Calculated properties

amorphous HfO₂ surface with 6.7 nm⁻² OH, modified by OH→Cl replacement at 3.3 nm⁻², recoil ejection of Hf from the surface, kick along the outward normal to the Hf atom, which has 5 Hf-O and 2 Hf-Cl bonds to the surface and lies 3.39 Å below the highest atom, 1.19 nm² cell at 0 K, one trajectory after a recoil of 15.57 eV | r2SCAN molecular dynamics (remark: may be off, as the trajectory didn't conserve energy well; a learned potential made the glass) | potential energy gained by the system at time 166.49 fs: 9.45 eV | potential energy gained by the system at time 210.94 fs: 11.23 eV | potential energy gained by the system at time 257.84 fs: 10.53 eV | potential energy gained by the system at time 309.67 fs: 11.11 eV | potential energy gained by the system at time 404.06 fs: 10.84 eV | potential energy gained by the system at time 458.55 fs: 11.36 eV